Calculated properties

Calculations on the Si(111)–Zr2Cu interface with r²SCAN yield an interfacial energy of -1.72 J/m².